compound	symmetry	system	method	remark	change in formation energy at a hydrostatic volume change of -1.5% (charge 0) [meV]	change in formation energy at a hydrostatic volume change of +1.5% (charge 0) [meV]	change in formation energy at -2% biaxial strain in the (001) plane (charge 0) [meV]	change in formation energy at +2% biaxial strain in the (001) plane (charge 0) [meV]	change in formation energy at -1% strain under uniaxial stress along [100] (charge 0) [meV]	change in formation energy at +1% strain under uniaxial stress along [100] (charge 0) [meV]
InGaZnO₄	P2/m, monoclinic	Fe dopant on a Ga site (FeGa), with its cations ordered, in its lowest form at each charge	HSE06	the supercell may bias an open shell's anisotropy; not checked against measurements	24	-23	30	-15	-2	2